Simulation summary

## trigonal BaSi2 (P-3m1), (11-20) surface, 4.0 Å film
RPBE+D3 results
remark: doubtful: it includes the strain energy of another functional's geometry
surface energy σ: 0.6 J m-2

## 3R-MoSSe, ultrathin sheet, number of layers: 4
PBE+D3(BJ) results
remark: doubtful
workfunction: 5.8 eV